Computed values

LDA gives wurtzite GaN doped with 6.25% B on the cation sites (stress-free, one Ga45B3N48 SQS, homogeneous ferroelectric reversal along the path through the layered-hexagonal nonpolar reference) (remark: not checked against measurements) a ΔEsw (switching barrier) of 459.1 meV per formula unit and an energy of the switched state relative to the initial state, with the dopant sites unchanged of 0.0 meV per formula unit.
PBEsol predicts that B-substituted AlN in the layered hexagonal phase, kept flat, with B at 4.17% cation-site occupancy (epitaxial constraint: wurtzite-phase (0001), biaxial strain +3%, single quasirandom configuration, Al46B2N48) (remark: not checked against measurements) has a cell length a of 3.184 Å and a c-axis lattice constant of 4.313 Å.
RPBE//r2SCAN+rVV10 predicts that the removal of one surface atom as GeBr(g) on initially bare Si0.5Ge0.5(100), with buckled dimers (p(2×2)), after adsorbing 4.9 Br per nm² (1.23 nm² cell) (remark: not checked against measurements; an upper bound; one random arrangement of the alloy) has a minimum removal energy over the sites sampled, any ligands coming from the surface of 3.58 eV.
r2SCAN gives Ge (Fd-3m) (in tension along [210], other stresses relaxed) a true stress σ at a tensile strain of 1% of 1.19 GPa, a true stress σ at a tensile strain of 2.5% of 2.94 GPa, a true stress σ at a tensile strain of 5% of 5.61 GPa, a true stress σ at a tensile strain of 7.5% of 7.97 GPa, a true stress σ at a tensile strain of 10% of 9.91 GPa and a true stress σ at a tensile strain of 12.5% of 11.4 GPa.
CCSD(T)//ωB97X-D3(BJ) gives the gas-phase dissociative electron attachment e⁻ + Ga(vinyl)2 → Ga(vinyl) + C2H3⁻ (remark: not checked against measurements) a thermodynamic energy threshold E_thr at 0 K of 1.06 eV.
ωB97M-V without VV10//ωB97X-D3(BJ) predicts that gaseous Ni(PMe3) (name: (trimethylphosphine)nickel) (remark: not checked against measurements; a ground state's spin is unsure) has an average static electronic dipole polarizability of 16.6 Å3.
PBEsol on r2SCAN+rVV10 geometries gives a polar o-phase (Pca21) Hf0.5Zr0.5O2 (001) film with 6 layers of metal ions and vacuum on both sides (polar c axis, alternating Hf and Zr planes, 3 H2O adsorbed on each surface per 26 Å² cell, surfaces labeled by the as-cut polarization) (remark: the same calculation in r2SCAN+rVV10 missed its lab check; the film left that phase as it relaxed, and what it became depends on the search; rough, as the bare film leaves this phase) an E_ads per H2O on the clean slab (negative if exothermic) of -1.096 eV.
r2SCAN gives an O atom (bonded to 1 In, 2 Ga and 1 Zn; 3.15 Å from the defect) at interstitial H (charge -1; as a hydroxyl; nearest metals Zn at 2.3 Å, Ga at 2.5 Å, Zn at 2.8 Å, Ga at 2.9 Å and Ga at 3.2 Å) in InGaZnO4 in the amorphous phase (remark: not checked against measurements; a learned potential made the glass; it may ionize in a larger cell; metals trap two of the electrons, and in HSE06 such forms are almost never as stable as charge +1; includes a lasting rearrangement of the glass; without the cell's charged background, about 0.2 eV higher per unit of positive charge; with the core hole its sign may differ) an initial-state ΔBE(O 1s) vs. the O mean in the defect-free film of 0.09 eV and an O 1s BE shift (initial state only, same atom, defective minus pristine) of -0.14 eV.
rev-vdW-DF2 predicts that the reaction acac* → CH3C(O)CHC(CH2)O* + H* on Ru(0001) (acac: acetylacetonate) (remark: not checked against measurements) has a surface reaction energy ΔE, each adsorbate in its own cell of -0.54 eV.
PBEsol ΔSCF on r2SCAN+rVV10 geometries gives an N atom (in C10H24MoN3; bonded to 2 C and Mo; accepting an H bond from O) of the adsorbed product of the step O-H* + Mo(NtBu)2(NMe2)2 → O-Mo(NtBu)2(NMe2)* + HNMe2 on α-Al2O3 (0001) (hydroxylated, bridging OH: 15.3 nm⁻²) (adsorption density 0.73 nm⁻²) (remark: not checked against measurements; the product may have lower forms) a core-level N 1s binding-energy shift (relative to N bonded to 2 C and Mo in gaseous Mo(NtBu)2(NMe2)2) of -0.27 eV.
r2SCAN+rVV10 gives the band of the antisymmetric C-H stretch of CH3 bonded to Si (6 modes per cell) at the reacting site after the step SiMe3Cl → SiMe3* + Cl* on p(2×2) asymmetric-dimer phase of bare Si(100) (cell area 1.2 nm²) (remark: the product may have lower forms) a bond length averaged over the stretching bonds of 1.094 Å and a bond-parallel Cartesian force constant k∥ between the two bonded atoms of 30.0 eV/Å².
r2SCAN+rVV10 gives SiI4 adsorbed on α-quartz SiO2(0001) with 9.7 geminal silanols per nm² (coverage 0.70 per nm², intact) a Bader net charge on the adsorbed molecule or its fragments of 0.06 e and a vacuum-level change caused by the adsorbate of -0.06 eV.
r2SCAN+rVV10 gives polar orthorhombic (Pca21) HfO2 with Ca on 3.12% of the cation sites and compensating vacancies on 1.56% of the O sites ((111) film at +1% biaxial strain, one quasi-random Hf31CaO63 cell, lowest unconstrained path found for polarization reversal in 32 formula units) a V/N_cation at the transition state of 33.32 Å3 and a calculated VBM–CBM gap (at the transition state) of 4.68 eV.
r2SCAN+rVV10 predicts that antipolar orthorhombic (Pbca) HfO2 with Y on 6.25% of the cation sites, compensating vacancies on 1.56% of the O sites and uncompensated vacancies on 3.12% of the O sites (stress-free, one quasi-random Hf30Y2O61 cell) has an average Bader charge of Y of 2.25 e, an average Bader charge of Hf of 2.64 e and an average Bader charge of O of -1.37 e.
ωB97M-V/C-PCM//B3LYP-D4 gives the HF-promoted aqueous-phase hydrolysis of the Si-O linkage in the Si(OH)2F-OSi(OH)3 cluster representing SiO2 (3 additional explicit water molecules, 1 M etchant, associative pathway, not the lowest path found) (remark: this method missed its lab check) a Gibbs energy of activation at 25 °C taken as the largest increase from the reactants or any preceding minimum of 90.0 kJ/mol.
PBE0-D3(BJ) on r2SCAN+rVV10 geometries gives one H2 molecule in organosilicate glass (SiCOH) with one methyl group to three Si (modelled as Si30C10O55H30) (at one cell's bottleneck, centred 2.01 Å from the nearest atom of the undisturbed glass, closest contact H to H 2.19 Å) (remark: not checked against measurements; the glass is a bond-switching model) an overall permeation barrier along the optimal minimum-energy path (MEP) through the glass, referenced to the isolated gas species of -0.01 eV and a migration energy Em (deepest site to the peak of the lowest-barrier path across the glass) of 0.12 eV.
HSE06 predicts that In on Si's site near the interface of SiO2 on Si(001) (3.6 Å deep in Si, measured from interface 1) (remark: one site in one model; one charge is only metastable; this method missed its lab check) has an Et − Ev (+1/0), Si of -0.10 eV.
optB88-vdW//rev-vdW-DF2 predicts that the reaction of adsorbed AlH3F with adsorbed TiF3 to give adsorbed TiHF3 and adsorbed AlH2F on Al-terminated γ-TiAl(110) (remark: this method puts whole depositions too far uphill; a bond is so stretched that an adsorbate may be little more than its pieces) has a surface reaction energy ΔE, each adsorbate in its own cell of -0.23 eV.
ωB97M-V//ωB97X-D3(BJ) gives the gas-phase dissociative ionization e⁻ + SiMeBr2 → SiBr2⁺ + CH3 + 2 e⁻ (remark: not checked against measurements) a thermodynamic energy threshold E_thr at 0 K of 11.22 eV.
transition-state theory on ωB97M-V//r2SCAN+rVV10 predicts that the reaction SiCl3CH3(g) → SiCl2CH3* + Cl* (dissociative adsorption; SiCl2CH3 goes to the C atom and Cl to the Si atom) at an atom of a step's edge and a top atom bonded to it (bare Si and bare C) on stepped (000-1) surface of 4H-SiC (bilayer step height), all other surface sites capped by H (2.62 nm² surface cell) (remark: r2SCAN+rVV10 missed its lab check on barriers) has a log₁₀ of the rate of crossing the barrier from the gas, per free site, in s⁻¹, at p = 1 Torr and T = 1100 °C of 2.3, a log₁₀ of the rate of crossing the barrier from the gas, per free site, in s⁻¹, at p = 1 Torr and T = 1350 °C of 2.1, a log₁₀ of the rate of crossing the barrier from the gas, per free site, in s⁻¹, at p = 1 Torr and T = 1600 °C of 2.0, a log10(k/s⁻¹) from the adsorbed state at 1100 °C of 11.1, a log10(k/s⁻¹) from the adsorbed state at 1350 °C of 11.2 and a log10(k/s⁻¹) from the adsorbed state at 1600 °C of 11.2.
RPBE//rev-vdW-DF2 predicts that OH on a ScSi(010) surface terminated by both Sc and Si atoms (indexed with c < a < b) (remark: the same calculation in rev-vdW-DF2 missed its lab check) has an energy of formation from H2O(g) and H2(g) of -1.49 eV.
LAK on r2SCAN geometries predicts that a Zn atom (bonded to 5 O at 1.90 to 2.37 Å) in amorphous oxide of Ga and Zn in the atomic ratio 1:1 (undefected host, quenched structure no. 1) (remark: such values missed their lab check; a learned potential made the glass) has a ⁶⁷Zn C_Q of -26.2 MHz.
RPBE//r2SCAN+rVV10 predicts that the reaction Ni* + F* + Hhfac(g) → Ni(hfac)* + HF(g) at a top Ni atom (originally bonded to 5 F) on NiF2 surface with (110) orientation (1.20 nm² surface cell) (remark: not checked against measurements) has a ΔE_rxn for the ligand-uptake step of 0.70 eV.
r2SCAN+rVV10//PBE0-D3(BJ) predicts that the gas-phase reaction HBr → Br + H (remark: not checked against measurements) has a ΔrH(298 K) of 360.9 kJ/mol.
r2SCAN+rVV10//rev-vdW-DF2 predicts that N(CH3)3 surface species on an Al3Ta(110) slab with aluminum termination (remark: the same calculation in rev-vdW-DF2 missed its lab check on binding energies) has a Gibbs free energy change on adsorption (harmonic) at 200 °C and 10 Pa of 0.11 eV, a Gibbs free energy change on adsorption (harmonic) at 300 °C and 10 Pa of 0.36 eV and a Gibbs free energy change on adsorption (harmonic) at 400 °C and 10 Pa of 0.61 eV.
r2SCAN+rVV10 gives a CuInP2S6-type monolayer of CuInP2Se6 (relaxed from a polar start, dipole pointing up) (remark: not checked against measurements; another form is lower than the polar one) a Γ-point valence band edge referenced to the upper vacuum level of -5.605 eV and a Γ-point CB edge position vs. top vacuum level of -4.194 eV.
ωB97M-V//r2SCAN+rVV10 predicts that GaMe3 adsorbed on chlorinated monoclinic HfO2(-111), with 2.3 terminal Cl and 6.9 bridging Cl per nm² (molecularly adsorbed at 0.76 per nm²) (remark: not checked against measurements) has an adsorption energy, defined as E(adsorbate/surface) − E(surface) − E(free adsorbate) of -0.56 eV.
PBEsol + Boltzmann transport with a constant mean free path predicts that rhombohedral Bi2Ge3Te6 (R3m) (DFT-r2SCAN optimised crystal structure) (remark: the same calculation in r2SCAN missed its lab check; without dispersion, so weakly bound layers or chains may lie too far apart; it has a gap, or nearly one, in some functional, so may be no metal; a component's sign depends on the scattering that is assumed) has an ordinary low-field Hall coefficient RH for B ∥ a at 295 K (negative for electrons) of -172 ×10⁻¹⁰ m³/C, a low-field ordinary RH (295 K, H ∥ c) of 17.8 ×10⁻¹⁰ m³/C and a direction-averaged ordinary low-field Hall coefficient RH at 295 K (negative for electrons) of -109 ×10⁻¹⁰ m³/C.
r2SCAN+rVV10 predicts that polar orthorhombic (Pca21) HfO2 with Gd on 6.25% of the cation sites and F on 3.12% of the anion sites (stress-free, one quasi-random Hf30Gd2O62F2 cell, single domain, axis 1 the long one and 3 along the polarization as counted from fluorite) (remark: not checked against measurements) has an elastic tensor component C44 of 92 GPa, an elastic tensor component C55 of 91 GPa and an elastic tensor component C66 of 131 GPa.
RPBE//rev-vdW-DF2 gives the CCCH2CH2CHCCH2CH ring adsorbed on Ir(211) (remark: the same calculation in rev-vdW-DF2 missed its lab check) an energy of formation from CH4(g) and H2(g) of 8.81 eV.
DD-r2SCAN predicts that W on Ga's site in wurtzite GaN (P63mc) (in its lowest form at each charge) (remark: not checked against measurements) has a relaxation volume in charge state +2 with the Fermi level at the valence band maximum of 6.0 Å3, a defect relaxation volume in charge state +2 at EF = E_CBM of 18.0 Å3, a strain derivative of the defect formation energy, dE_f/dε, for biaxial tension in the (001) plane, q = +2, EF at the VBM of -208 meV/%, a dE_f/dε for uniaxial stress ∥ [100] (ε > 0 in tension, q = +2, EF = E_VBM, min. over orientations) of -85 meV/% and a max ∂E_form/∂ε for [100] uniaxial stress, tension positive, maximum taken over orientations, charge state q = +2, εF = VBM of -62 meV/%.
RPBE//rev-vdW-DF2 predicts that SiIN(CH3)2 surface species on a Mo3Si(110) slab with silicon termination (remark: the same calculation in rev-vdW-DF2 missed its lab check) has a formation energy relative to CH4(g), NH3(g), SiH4(g), HI(g) and H2(g) of 0.81 eV.